Calculated properties

RPBE on rescaled r2SCAN geometries gives a pair of substitutional aluminum (replacing copper) and interstitial nitrogen atoms in copper (Cu) [Fm-3m, cubic] (supercell size: 108 sites) (remark: not checked against measurements; only an order of magnitude, with no vibrational entropy) a log₁₀ K<sub>eq</sub> for the pairing reaction X + Y ⇌ XY at 100 °C (dilute limit, concentrations normalized per host atom) of 6.3 and a log₁₀ K<sub>eq</sub> for the pairing reaction X + Y ⇌ XY at 400 °C (dilute limit, concentrations normalized per host atom) of 3.8.